DFT results

compound	system	theory	remark	E_seg relative to the same defect in bulk TiSi2 (negative = bound) [eV]
diffusion of the pair of substitutional P and a vacancy on Ti sites along the (113) twin boundary in C54 TiSi2	conventional cell with a the shortest and c the longest edge	DFT (r2SCAN)	not checked against measurements; the defect's lowest form includes an antisite, and might come apart	-4.57